Calculated properties

Hf2ZnAl (Pmmm) by HSE12 -> polycrystalline shear wave velocity 2.268 km/s, Θ_D (elastic) 285.1 K
Ca3As2 (P63/mmc) by DFT-PBEsol -> polycrystalline shear wave velocity 2.354 km/s, Θ_D (elastic) 246.9 K
BaVMnP2 (C2) by MACE-MPA-0 (machine-learned potential) -> polycrystalline shear wave velocity 2.720 km/s, Θ_D (elastic) 332.7 K
MnFe2PdPt2 (P4mm), in the unit cell of MnFe2PdNi2 by DFT-PBEsol -> polycrystalline shear wave velocity 3.211 km/s, Θ_D (elastic) 467.4 K
AgAlGeS4 (P1) by PET-MAD-S 1.6 (machine-learned potential) -> polycrystalline shear wave velocity 2.077 km/s, Θ_D (elastic) 243.7 K
ordered Ga0.5Al0.5Bi (Aem2) by MACE-MPA-0 (machine-learned potential) -> polycrystalline shear wave velocity 1.670 km/s, Θ_D (elastic) 174.0 K
Cs2KInCl4 (Cm) by DFT-PBEsol -> polycrystalline shear wave velocity 1.230 km/s, Θ_D (elastic) 123.6 K
Sr2AuAl (Amm2) by DFT-PBEsol -> polycrystalline shear wave velocity 1.447 km/s, Θ_D (elastic) 155.0 K
NaBiSn2O6 (C2/m) by DFT-PBEsol -> polycrystalline shear wave velocity 2.253 km/s, Θ_D (elastic) 293.0 K
Ti3CrTe6 (R-3) by DFT-r2SCAN -> polycrystalline shear wave velocity 2.166 km/s, Θ_D (elastic) 240.3 K
neptunium monoantimonide (P4/mmm) by DFT-HSE06 (remark: doubtful: it relaxed to a cell whose proportions differ from the given one's by over 8%) -> polycrystalline shear wave velocity 1.693 km/s, Θ_D (elastic) 185.4 K
BeCdHgSe3 (Cm) by DFT-PBEsol -> polycrystalline shear wave velocity 1.844 km/s, Θ_D (elastic) 213.4 K
MnNi4 (I4/m) by DFT (LDA) (remark: doubtful) -> polycrystalline shear wave velocity 3.516 km/s, Θ_D (elastic) 541.2 K
Au (Cmcm) by BEEF-vdW -> polycrystalline shear wave velocity 1.095 km/s, Θ_D (elastic) 139.2 K [experiment: Au (Fm-3m): Debye temperature 164 K (calorimetric, from T-cubed law below 20 K); Au (fcc, Fm-3m): transverse speed of sound 1190 m/s]
Nb4W2CoCu (R-3m) by DFT-PBEsol -> polycrystalline shear wave velocity 2.478 km/s, Θ_D (elastic) 332.3 K
metallic uranium (Cmcm) by BEEF-vdW -> polycrystalline shear wave velocity 2.349 km/s, Θ_D (elastic) 282.8 K [experiment: transverse speed of sound 1940 m/s (α), Debye temperature 160 K (α, orthorhombic, calorimetric)]
BiCN2F (Cmcm) by DFT-r2SCAN -> polycrystalline shear wave velocity 2.443 km/s, Θ_D (elastic) 345.6 K
RbKLi2Cd2Te4 (C222) by DFT-PBEsol -> polycrystalline shear wave velocity 1.423 km/s, Θ_D (elastic) 151.3 K
ordered AlP0.4As0.6 (I-4m2) by DFT-PBEsol -> polycrystalline shear wave velocity 3.618 km/s, Θ_D (elastic) 428.6 K
B4P3Sb (Amm2) by DFT-PBEsol -> polycrystalline shear wave velocity 5.630 km/s, Θ_D (elastic) 782.5 K
Cr2RhPt (Cmmm) by DFT-r2SCAN (remark: not the ground state; doubtful) -> polycrystalline shear wave velocity 3.603 km/s, Θ_D (elastic) 507.6 K
MnCd2 (P4/mmm), in the unit cell of MnAl2 by DFT-PBEsol -> polycrystalline shear wave velocity 2.795 km/s, Θ_D (elastic) 374.5 K
Nb2Rh (Fmmm) by DFT-PBEsol -> polycrystalline shear wave velocity 2.394 km/s, Θ_D (elastic) 318.1 K
UAgP2 (I4/mmm) by DFT-PBEsol -> polycrystalline shear wave velocity 2.434 km/s, Θ_D (elastic) 312.5 K